When LuSi (space group Cmcm) (0.2 at.% excess Si) is calculated with r2SCAN + transition-state theory with r2SCAN vibrations (remark: this method missed its lab check on diffusion in compounds; a lower path may exist), the activation energy for net-transport (non-tracer) diffusion of Lu along the c axis at 300 °C is 2.13 eV, the log10 D_Lu (cm²/s) at 100 °C, ∥ c, net transport, not tracer is -34.4, the log10 D_Lu (cm²/s) at 300 °C, ∥ c, net transport, not tracer is -24.4, the log10 D_Lu (cm²/s) at 400 °C, ∥ c, net transport, not tracer is -21.6, the pre-exponential factor of the net-transport (non-tracer) diffusion coefficient of Lu along the c axis is 2e-06 cm²/s and the Va of D_Lu parallel to the c-axis (net-transport diffusivity, not tracer) is 1.18 atomic volumes.
We ran r2SCAN + transition-state theory with r2SCAN vibrations on Al3Lu (space group Pm-3m) (0.2 atomic percent excess aluminum) (remark: this method missed its lab check on diffusion in compounds; a lower path may exist) and found that its activation energy for net-transport (not tracer) diffusion of Lu at 300 °C is 3.72 eV, its lg D of Lu at 100 °C, mass-transport diffusivity rather than tracer diffusivity, D in cm² s⁻¹ is -51.7, its lg D of Lu at 300 °C, mass-transport diffusivity rather than tracer diffusivity, D in cm² s⁻¹ is -34.2, its lg D of Lu at 400 °C, mass-transport diffusivity rather than tracer diffusivity, D in cm² s⁻¹ is -29.3, its pre-exponential factor of the net-transport (not tracer) diffusion coefficient of Lu is 0.04 cm²/s and its Va of D_Lu (net-transport diffusivity, not tracer) is 1.60 atomic volumes.